Computed values

compound & symmetry & theory & remark & K/μ & longitudinal wave velocity [km/s] & transverse sound velocity [km/s] & Debye sound velocity v$_{D}$ [km/s] & θ$_{Debye}$ [K] & theoretical minimum κ$_{L}$ [W m⁻¹ K⁻¹] \\
\hline
cubic Sr3AgN & Pm-3m & r²SCAN+rVV10 & metallic, and in good metals electrons carry most of the heat & 1.78 & 4.02 & 2.28 & 2.53 & 248 & 0.52 \\
orthorhombic BaMgSnAs$_{2}$ & Cmc2$_{1}$ & r²SCAN+rVV10 & - & 2.05 & 3.65 & 1.98 & 2.21 & 212 & 0.44 \\
monoclinic Ag$_{2}$HgGeTe$_{3}$Se & Cm & r²SCAN+rVV10 & - & 3.22 & 2.87 & 1.34 & 1.51 & 145 & 0.32 \\
monoclinic PdPtF$_{6}$ & P2$_{1}$/c & r²SCAN & - & 2.13 & 3.19 & 1.71 & 1.91 & 239 & 0.65 \\